According to AM05, Co2Ni2InSnSb2 (No. 25) (remark: doubtful: it includes the strain energy of another functional's geometry) has an energy of mixing from CoNiInSb and CoNiSnSb in the Pmma structure of -5.484 meV/atom.